reaction Hacac* → acac* + H* on Sc/Si-terminated ScSi(010) (axes c < a < b), Hacac: acetylacetone (enol), acac: acetylacetonate | optB88-vdW//rev-vdW-DF2 (remark: the same calculation in rev-vdW-DF2 missed its lab check; the program warned about an electronic state) | transition-state energy relative to the adsorbed reactant: 0.79 eV | energy of the activated complex relative to the reactant in the gas phase: -2.15 eV
gas-phase abstraction Ta((CH3)3CN)(N(CH3)2)3 + H → Ta((CH3)3CN)(CH3NCH2)(N(CH3)2)2 + H2 | ωB97X-D3(BJ) | entropy of reaction at 298 K and 1 bar: 36.4 J/(mol K) | ΔZPE of reaction: -10.8 kJ/mol
Si(100)-(2×1) slab with one OH at the same end of every dimer in a row and one H at the opposite end, N atom (in C11H24N3Zr; bonded to H, 2 C and Zr) of reacted ZrCp(NMe2)3 (turned into C11H24N3Zr (with H from the slab, on O)), surface coverage 0.85 nm⁻² | PBEsol ΔSCF on r2SCAN+rVV10 geometries (remark: its lab check passed, but had no case like this; other products may be lower) | nitrogen 1s ionisation energy referred to the adsorbate-free surface's vacuum level after calibration against a single measured line: 404.71 eV
Ni dissolved interstitially in amorphous silicon nitride SiN:H with 20% H, q = -1, EF = Eg/2 above the VBM, average of the lowest-energy sites of all cells | DD-PBE0 on r2SCAN geometries (remark: not checked against measurements; the glass is a bond-switching model; the guest binds to a flaw of the glass in some cells) | incorporation energy relative to an isolated Ni atom: -1.67 eV